Ge(111), with one H on each top Ge atom, etch step (*Ge)GeH2Cl + H(g) → *Ge• + GeH3Cl(g) (H• breaking the last Ge-Ge back bond), 1.25 nm² cell by HSE06-D3(BJ)//r2SCAN+rVV10 with a ωB97M-V cluster correction (remark: r2SCAN+rVV10 missed its lab check on barriers; semilocal DFT tends to lower or remove radicals' barriers) → activation barrier relative to the adsorbed state 0.27 eV, transition state energy with respect to the separated reactants 0.31 eV, reverse reaction barrier with the products still adsorbed 1.53 eV, overall activation energy with desorption included, taken as the largest climb from any state to a later one 0.36 eV
clean α-quartz SiO$_2$(0001) with siloxane-bridge termination, etch step (*O)3SiF + HF(g) + H2O(g) → (*O)2SiF2 + *OH + H2O(g) (HF breaking the Si-O back bond, with H2O as the proton's relay; once the site has reacted with 1 HF), cell area 1.44 nm² by HSE06-D3(BJ)//r2SCAN+rVV10 (remark: r2SCAN+rVV10 missed its lab check on barriers) → activation barrier relative to the adsorbed reactants 0.69 eV, TS energy relative to isolated reactants -0.11 eV, E(TS) − E(adsorbed products) 0.11 eV
otherwise uncovered (2×1) Si(001) with SB steps in the rebonded configuration, reaction CH3* + H* → CH4(g) (recombinative desorption) at the two atoms of the upper terrace's last dimer (Si-CH3 and Si-H), 4.73 nm² supercell by HSE06-D3(BJ)//r2SCAN+rVV10 (remark: r2SCAN+rVV10 missed its lab check on barriers; the steps were kept buckled, though a level form with spins is lower in some methods) → E$_a$ 2.83 eV, reverse activation barrier measured from the adsorbed final state 1.18 eV
bare GaAs(110), etch step (*As)2(*AsCl)GaCl → the surface without it + GaCl(g) (GaCl leaving; once the site has reacted with 1 Cl2), 1.35 nm² cell by r2SCAN+rVV10 (remark: not checked against measurements; a spin crossing wasn't calculated; a structure isn't fully relaxed; it's only for a move to another site; the saddle may be that of another motion) → E$_a$ 2.50 eV, E(TS) − E(adsorbed products) 0.93 eV
Si$_{0.5}$Ge$_{0.5}$(100)-(2×1) with its dimer atoms each bearing one Cl, etch step (*Si)SiCl3 + Cl(g) → *Si• + SiCl4(g) (Cl• breaking the last Si-Si back bond; once the site has reacted with 2 Cl2), initial coordination shell of one Si at the site: 3 Cl at 2.05, 2.06 and 2.06 Å, 1 Si at 2.46 Å, supercell area 1.22 nm² by HSE06-D3(BJ)//r2SCAN+rVV10 with a ωB97M-V cluster correction (remark: r2SCAN+rVV10 missed its lab check on barriers; includes the strain of a crowded layer; one random arrangement of the alloy; semilocal DFT tends to lower or remove radicals' barriers) → activation barrier relative to the adsorbed state 0.66 eV
hydroxylated monoclinic HfO$_2$($\bar{1}$11), with 2.3 terminal OH, 2.3 bridging OH and 2.3 H$_2$O per nm², reaction O-H* + WF6 → O-WF5* + HF (first ligand exchange), cell area 1.31 nm² by HSE06-D3(BJ)//r2SCAN+rVV10 (remark: r2SCAN+rVV10 missed its lab check on barriers; a higher saddle may lie on the way) → energy barrier relative to the adsorbed reactants 1.06 eV, TS energy relative to isolated reactants -1.55 eV
InN(10$\bar{1}$0) surface without adsorbates, reaction AlCl3(g) → AlCl2* + Cl* (dissociative adsorption; AlCl2 goes to the N atom and Cl to the In atom) at two bonded surface atoms (bare In and bare N), 1.61 nm² supercell by RPBE//r2SCAN+rVV10 (remark: r2SCAN+rVV10 missed its lab check on barriers; the saddle may be that of another motion) → activation barrier relative to the adsorbed state 0.46 eV, E$_{TS}$ relative to separated reactants -1.93 eV, reverse activation barrier E$_a$(rev) 0.78 eV
m-ZrO$_2$(001), clean surface, etch step CH2F2(g) → CH2F (on 1 O and 1 Zr) + F (on 2 Zr), with the surface's Zr-O parted (CH2F2 breaking its C-F bond), 1.07 nm² supercell by HSE06-D3(BJ)//r2SCAN+rVV10 (remark: not checked against measurements; the surface is metastable, as it has a lower form) → activation barrier relative to the adsorbed state 1.32 eV, transition state energy with respect to the separated reactants 0.69 eV, barrier height for the reverse reaction 3.99 eV
otherwise clean GaSb(110), reaction Ga(CH3)2* → GaCH3* + CH3* (decomposition of an adsorbed fragment; the group's CH3 moves to a surface Ga atom that is three or more bonds from its site, and its Ga atom bonds to a surface Sb atom that is two bonds from its site) at two bonded surface atoms (Ga-CH3 and Sb-Ga(CH3)2), 1.58 nm² cell by r2SCAN+rVV10 (remark: this method missed its lab check on barriers; a lower path may exist) → activation barrier relative to the start of the reaction pathway 0.97 eV, reverse activation barrier E$_a$(rev) 0.31 eV
(10$\bar{1}$0) face of AlN with one F adsorbed on each topmost Al site and one H on each topmost N site, etch step *Al + *NH2 + HCl(g) → *Al-Cl + NH3(g) (HCl turning NH2 into NH3; once the site has reacted with 1 HCl), cell area 0.93 nm² by rev-vdW-DF2//r2SCAN+rVV10 (remark: not checked against measurements; a higher saddle may lie on the way; includes the relief of any strain from the step before; the saddle covers only a later part of the step) → activation barrier relative to the adsorbed reactants 2.31 eV, TS energy relative to isolated reactants 1.96 eV
(0001) surface of α-Al$_2$O$_3$, hydroxylated with 15.3 bridging OH per nm², reaction O-H* + GeF4 → O-GeF3* + HF (first ligand exchange), cell area 1.37 nm² by HSE06-D3(BJ)//r2SCAN+rVV10 (remark: r2SCAN+rVV10 missed its lab check on barriers) → E$_a$, measured from an intermediate 0.45 eV, TS energy relative to isolated reactants -1.05 eV, reverse barrier from an intermediate 0.37 eV
organosilicate glass (SiCOH) with CH3/Si = 1/3 (Si$_{30}$C$_{10}$O$_{55}$H$_{30}$ model), reaction Si-CH3 + HBr → Si-Br + CH4 of one molecule with one Si-CH3 bond, for the bond with the lowest-energy transition state found by PBE0-D3(BJ) on r2SCAN+rVV10 geometries (remark: barely checked against measurements; the glass is a bond-switching model; probably about 0.2 eV too low, to judge by coupled cluster on molecules) → energy barrier relative to the most stable pre-reaction complex at the bond 1.78 eV
β-Si3N4(0001) with 6.0 NH2 and 6.0 NH per nm², etch step (*N)2(*NH)SiCl + HF(g) → (*N)2SiClF···*NH2 (HF adding across the Si-N back bond (to *NH)), 1.50 nm² cell by r2SCAN+rVV10 (remark: this method missed its lab check on barriers; a higher saddle may lie on the way) → activation barrier relative to the adsorbed reactants 1.56 eV
β-ZrF4(-111), ligand transfer F* + Al(C2H5)3 → C2H5* + AlF(C2H5)2, which hands C2H5 to a top Zr atom (originally bonded to 6 F), 1.80 nm² cell by HSE06-D3(BJ)//r2SCAN+rVV10 (remark: r2SCAN+rVV10 missed its lab check on barriers; a higher saddle may lie on the way; a lower path may exist) → activation barrier relative to the adsorbed state 0.34 eV, transition state energy with respect to the separated reactants -0.66 eV, reverse reaction barrier with the products still adsorbed 0.15 eV
glassy GeSe, reaction Ge-Se + CH3OH → Ge-OCH3 + H-Se of one molecule with one Ge-Se bond, mean of representative bonds, n = 3 by PBE0-D3(BJ) on r2SCAN+rVV10 geometries (remark: barely checked against measurements; a learned potential made the glass; probably about 0.2 eV too low, to judge by coupled cluster on molecules; many such bonds gave no path; at some sites a higher saddle may lie on the way) → energy barrier relative to the most stable pre-reaction complex at the bond 2.28 eV
(111) surface of iridium carrying 8.8 F per nm² on the terrace, etch step *IrF5 + *F → IrF6(g) (the Ir is an adatom, and takes F from the terrace), 1.02 nm² supercell by RPBE//r2SCAN+rVV10 (remark: not checked against measurements; a lower path may exist; a structure isn't fully relaxed; its electronic state is in doubt; the path was followed in a higher electronic state) → E$_a$ 1.09 eV, reverse reaction barrier with the products still adsorbed 1.25 eV
glassy ZnSnO$_3$, reaction Zn-O + NH3 → Zn-NH2 + H-O of one molecule with one Zn-O bond, at one 2.01 Å bond chosen for a low-lying TS, where the attacked Zn has 4 O neighbors and the leaving O has 2 Sn and 1 Zn, at 98° and 132° to the bond by r2SCAN on r2SCAN+rVV10 geometries (remark: barely checked against measurements; a learned potential made the glass; other bonds change too; probably about 0.2 eV too low, to judge by coupled cluster on molecules; the search is unsure in glasses with a metal; a higher saddle may lie on the way) → energy barrier relative to the most stable pre-reaction complex at the bond 0.60 eV
SrO termination of the clean tetragonal SrTiO$_3$(001) surface, etch step SOCl2(g) → Cl (on 4 Sr) + SOCl (on 1 O and 3 Sr), with the surface's Ti-O, Sr-O, Sr-O and Sr-O parted (SOCl2 breaking its S-Cl bond), 1.21 nm² supercell by r2SCAN+rVV10 (remark: not checked against measurements; a higher saddle may lie on the way; a lower path may exist; the path starts from an adduct; the saddle covers only a later part of the step; the saddle may be that of another motion) → E$_a$ from the initial state of the path 0.21 eV, transition state energy with respect to the separated reactants -3.97 eV, highest overall barrier between any state and a later state on the energy profile 0.21 eV
5-coordinated surface site of GaF$_3$ (01$\bar{1}$2), ligand transfer F* + SiCl4 → Cl* + SiFCl3, which hands Cl to a top Ga atom (originally bonded to 5 F; already with 1 Cl in place of as many F), 2.01 nm² supercell by ωB97M-V//r2SCAN+rVV10 (remark: r2SCAN+rVV10 missed its lab check on barriers; a higher saddle may lie on the way; other bonds change too; the saddle covers only a later part of the step) → E$_a$ from the initial state of the path 0.00 eV, transition state energy with respect to the separated reactants -0.76 eV
bare Pt(111), reaction F* + SiF3* → SiF4 (ligand's removal by a reducing agent's fragment; following SiF4 → SiF3* + F*; the grafted Si is bonded to one Pt of the surface), 1.07 nm² cell by r2SCAN+rVV10 (remark: not checked against measurements; its electronic state is in doubt) → E$_a$ 0.13 eV, reverse activation barrier measured from the adsorbed final state 0.10 eV
4H-SiC(0001), with one H on each top Si atom, etch step (*C)3SiH + H2O2(g) → (*C)2SiH(OH) + *C(OH) (H2O2 breaking the Si-C back bond), 0.98 nm² cell by HSE06-D3(BJ)//r2SCAN+rVV10 (remark: r2SCAN+rVV10 missed its lab check on barriers; a higher saddle may lie on the way; a lower path may exist; a structure isn't fully relaxed; on the hexagonally stacked one of this polytype's two terraces; other bonds change too; the saddle covers only part of the step; the saddle may be that of another motion) → energy barrier measured from an intermediate state 5.75 eV, TS energy relative to isolated reactants 1.29 eV, reverse barrier from an intermediate 6.08 eV
hydroxylated beta-Ga$_2$O$_3$ (010) surface with 5.8 terminal and 5.8 bridging OH groups per square nanometre, reaction O-GaEt2* + O3 → O-GaEt(CH2CH2-OOOH)* (oxidant's insertion; following O-H* + GaEt3 → O-GaEt2* + C2H6; the grafted Ga is bonded to one O and one OH of the surface), 1.37 nm² supercell by HSE06-D3(BJ)//r2SCAN+rVV10 (remark: not checked against measurements; a higher saddle may lie on the way; a lower path may exist; an electron probably moves on adsorption; one determinant describes ozone poorly; the surface has already gained unpaired spins) → activation barrier relative to the adsorbed state 1.44 eV
amorphous H$_{12}$Si$_{108}$ (a-Si:H, 10 at.% H), reaction Si-Si + HBr → Si-Br + H-Si of one molecule with one Si-Si bond, at one typical 2.29 Å bond, attacked Si bonded to 1 H and 3 Si, leaving Si bonded to 4 Si at 103°, 113° and 123° to the bond by r2SCAN on r2SCAN+rVV10 geometries (remark: barely checked against measurements; a learned potential made the glass; probably about 0.2 eV too low, to judge by coupled cluster on molecules; next to no barrier is left with zero-point energy; the attacked bond doesn't fully break) → energy barrier relative to the most stable pre-reaction complex at the bond 0.04 eV
hydroxylated rutile SnO2(110), with 4.7 terminal OH and 4.7 bridging OH per nm², reaction O-H* + Sn(tBu)(NMe2)3 → O-Sn(tBu)(NMe2)2* + HNMe2 (first ligand exchange), 1.29 nm² cell by r2SCAN+rVV10 (remark: this method missed its lab check on barriers; no saddle was found; sensitive to the slab's thickness; the barrier from the intact adsorbed state is unknown) → activation barrier relative to the start of the reaction pathway 0.00 eV, overall reaction barrier, maximum energy rise from any state to a subsequent state, including product desorption 0.92 eV